Formula & Space group & Method & Density of states within about 0.2 eV of the Fermi level [states/eV per atom] \\
\hline
Co$_2$Si$_2$Ge & P$\bar{3}$m1 & HSE06 & 0.245 \\